DFT results

LDA run on rhombohedral AlB4NP4 (R3m, no. 160), under an applied pressure of 20 GPa finished: density of states within about 0.2 eV of the Fermi energy = 0.257 states/eV per atom
r²SCAN+SOC run on tetragonal Lu4ZrAg5 (P4/mmm, no. 123), +5.4% shear deformation between [001] and [110] finished: density of states within about 0.2 eV of the Fermi energy = 0.753 states/eV per atom
r²SCAN run on tetragonal PbTiO3 (P4mm, no. 99), +1.5% shear deformation between [110] and [001] finished: hole conductivity effective mass (directional harmonic mean) = 0.541 m0, energy difference ΔE with respect to the unstrained lattice = 0.481 meV per atom, shear stress = 0.775 GPa
LDA run on orthorhombic CaAu5Si2 (Immm, no. 71), [010] axis strained by +1%, remaining dimensions unchanged finished: density of states within about 0.2 eV of the Fermi energy = 0.316 states/eV per atom